Compound & Space group & Case & Theory & Remark & Energy relative to the P3m1 order with 33% unlike pairs [meV/atom] \\
\hline
trigonal LiGeBiSe₃ & P3m1, No. 156 & P3m1-type order, 50% pairs of dissimilar atoms & r2SCANh & doubtful: it includes the strain energy of another functional's geometry & -2.658 \\